Computed values

CsPbBiCl6 (P312) was studied in DFT-LDA (remark: doubtful: it relaxed to a cell whose proportions differ from the given one's by over 8%), where its shear modulus (Hill average) equals 2.55 GPa, its Young's modulus (Hill average) equals 7.16 GPa, its elastic constant C11 equals 25.05 GPa, its elastic constant C12 equals 21.81 GPa and its elastic constant C13 equals 9.60 GPa.
S3SeZr8 (No. 44) was studied in PET-MAD-S 1.6 (machine-learned potential), where its shear modulus (Hill average) equals 48.41 GPa, its Young's modulus (Hill average) equals 126.5 GPa, its highest zone-centre vibration of the computed cell equals 324.1 cm⁻¹, its energy of mixing from Zr2S and Zr2Se in the P63/mmc structure equals 6.839 meV/atom, its Poisson's ratio (Hill average) equals 0.307 and its longitudinal speed of sound in a polycrystal equals 5.379 km/s.
Cu2IrNi (No. 99) was studied in PET-OMat-S (machine-learned potential), where its shear modulus (Hill average) equals 79.65 GPa, its Young's modulus (Hill average) equals 209.3 GPa, its elastic constant C11 equals 306.6 GPa, its elastic constant C12 equals 126.6 GPa, its elastic constant C13 equals 154.9 GPa and its elastic constant C33 equals 215.1 GPa.
Within PET-OMat-S (machine-learned potential), MgSb2C2 (P-3m1) is found to have a shear modulus (Hill average) of 20.23 GPa, a Young's modulus (Hill average) of 49.89 GPa, an elastic constant C11 of 202.5 GPa, an elastic constant C12 of 52.57 GPa, an elastic constant C13 of -0.74 GPa and an elastic constant C33 of 5.69 GPa.
F5KTi (No. 71) was studied in BLYP+U, where its shear modulus (Hill average) equals 11.78 GPa, its Young's modulus (Hill average) equals 30.86 GPa, its Poisson's ratio (Hill average) equals 0.310, its longitudinal speed of sound in a polycrystal equals 4.381 km/s and its transverse speed of sound in a polycrystal equals 2.299 km/s.
Within MACE-MPA-0 (machine-learned potential), Ag2HgS2SeTeZr (No. 1) is found to have a shear modulus (Hill average) of 8.07 GPa, a Young's modulus (Hill average) of 22.36 GPa, a Poisson's ratio (Hill average) of 0.386, a longitudinal speed of sound in a polycrystal of 2.780 km/s, a transverse speed of sound in a polycrystal of 1.198 km/s and an elastic Debye temperature of 131.6 K.
Within rev-vdW-DF2, Ba2O6PbSn (No. 225) is found to have a shear modulus (Hill average) of 80.70 GPa, a Young's modulus (Hill average) of 198.8 GPa, a highest zone-centre vibration of the computed cell of 714.2 cm⁻¹, a Poisson's ratio (Hill average) of 0.232, a longitudinal speed of sound in a polycrystal of 5.520 km/s and a transverse speed of sound in a polycrystal of 3.261 km/s.
Al6CuPt (No. 123) was studied in PET-MAD-S 1.6 (machine-learned potential), where its shear modulus (Hill average) equals 49.53 GPa, its Young's modulus (Hill average) equals 130.2 GPa, its elastic constant C11 equals 185.8 GPa, its elastic constant C12 equals 93.17 GPa, its elastic constant C13 equals 74.92 GPa and its elastic constant C33 equals 192.5 GPa.
Within SevenNet-l3i5 (machine-learned potential), Al2Ge2O7 (No. 12) is found to have a shear modulus (Hill average) of 64.62 GPa, a Young's modulus (Hill average) of 170.8 GPa, a Poisson's ratio (Hill average) of 0.322, a longitudinal speed of sound in a polycrystal of 7.601 km/s, a transverse speed of sound in a polycrystal of 3.899 km/s and an elastic Debye temperature of 583.7 K.
Ba3BSbO3 (P63/mmc) was studied in PET-OMat-S (machine-learned potential), where its shear modulus (Hill average) equals 23.40 GPa, its Young's modulus (Hill average) equals 58.50 GPa, its elastic constant C11 equals 89.25 GPa, its elastic constant C12 equals 33.35 GPa, its elastic constant C13 equals 20.91 GPa and its elastic constant C33 equals 46.14 GPa.
InLiS2 (No. 166) was studied in MACE-MPA-0 (machine-learned potential), where its shear modulus (Hill average) equals 33.70 GPa, its Young's modulus (Hill average) equals 83.63 GPa, its elastic constant C11 equals 120.9 GPa, its elastic constant C12 equals 39.28 GPa, its elastic constant C13 equals 23.04 GPa and its elastic constant C33 equals 83.46 GPa.
VMo3N4 (P-3m1) was studied in MACE-MPA-0 (machine-learned potential), where its shear modulus (Hill average) equals 188.2 GPa, its Young's modulus (Hill average) equals 489.1 GPa, its elastic constant C11 equals 625.0 GPa, its elastic constant C12 equals 281.1 GPa, its elastic constant C13 equals 265.6 GPa and its elastic constant C33 equals 799.9 GPa.
LiO4SbZn (No. 82) was studied in PET-OMAD-S+D3(BJ) (machine-learned potential), where its shear modulus (Hill average) equals 17.46 GPa, its Young's modulus (Hill average) equals 46.71 GPa, its elastic constant C11 equals 52.55 GPa, its elastic constant C12 equals 38.29 GPa, its elastic constant C13 equals 53.65 GPa and its elastic constant C33 equals 85.00 GPa.
Within DFT-LDA, PbSSeSn (No. 160) is found to have a shear modulus (Hill average) of 35.70 GPa, a Young's modulus (Hill average) of 89.56 GPa, an elastic constant C11 of 107.6 GPa, an elastic constant C12 of 30.44 GPa, an elastic constant C13 of 46.00 GPa and an elastic constant C33 of 87.00 GPa.
AgN2NaO6 (No. 148) was studied in MACE-MPA-0 (machine-learned potential), where its shear modulus (Hill average) equals 9.69 GPa, its Young's modulus (Hill average) equals 25.94 GPa, its highest zone-centre vibration of the computed cell equals 1294 cm⁻¹, its energy of mixing from NaNO3 and AgNO3 in the R-3c structure equals -0.636 meV/atom, its Poisson's ratio (Hill average) equals 0.338 and its longitudinal speed of sound in a polycrystal equals 3.580 km/s.
NiTa (No. 129) was studied in PET-OMat-S (machine-learned potential), where its shear modulus (Hill average) equals 69.39 GPa, its Young's modulus (Hill average) equals 186.9 GPa, its elastic constant C11 equals 260.0 GPa, its elastic constant C12 equals 218.7 GPa, its elastic constant C13 equals 138.7 GPa and its elastic constant C33 equals 322.6 GPa.